First-principles data

According to r²SCAN, the (021) face of MnFe14Ga intermetallic (Cmmm, #65) has a surface energy of 2.26 J/m². At the r²SCAN level, a (100)-oriented ordered Mg2In2.5Al0.5 surface (P4/m, #83) shows a surface energy of 0.55 J/m². According to r²SCAN, the (001) face of Fe14CoAl intermetallic (Cmmm, #65) has a surface energy of 2.43 J/m². According to r²SCAN, the (102) face of LaMg4Ni intermetallic (Pmma, #51) (nonmagnetic calculation) has a surface energy of 0.92 J/m². According to r²SCAN, the (12-32) surface of Nb3Mo3AlSn (R3) has a surface energy of 2.47 J/m². At the GGA-PBEsol level, the (10-10) surface of BiGaTeO6 (P312) shows a surface energy of 0.87 J/m². According to r²SCAN, the (210) surface of B2 ZrCo (Pm-3m) has a surface energy of 2.28 J/m². At the r²SCAN+rVV10 level, the (001) surface of Cu2ZnSiTe2S2 (C2) shows a surface energy of 0.60 J/m². According to r²SCAN, the (110) face of FeCo6Al5 intermetallic (Cmmm, #65) has a surface energy of 2.61 J/m². According to r²SCAN, the (110) face of scandium titanium oxide (Sc2Ti2O7) (Fd-3m, #227) (remark: perhaps lowered by a distortion) has a surface energy of 1.01 J/m². At the r²SCAN level, the (101) face of cobalt nickel germanide (Co2NiGe2) (Pmma, #51) shows a surface energy of 1.83 J/m². At the r²SCAN level, the (101) surface of Hf2CuSi4 (Cmcm) shows a surface energy of 1.90 J/m².